DFT results

| Crystal | System | Method | Remark | ΔE(free molecule + empty glass → pre-reaction complex) [eV] |
|---|---|---|---|---|
| amorphous SiCN:H with a hydrogen content of 39 at.% (simulation cell Si36N22C28H54) | reaction Si-CH3 + H2O → Si-OH + CH4 of one molecule with one Si-CH3 bond, at one 1.86 Å bond picked for a low transition state, with the attacked Si bonded to 3 N and 1 C, and the leaving C to 3 H and 1 Si at angles of 109°, 112° and 113° to the bond | r²SCAN on r²SCAN+rVV10 geometries | not checked against measurements; the glass is a bond-switching model | -0.23 |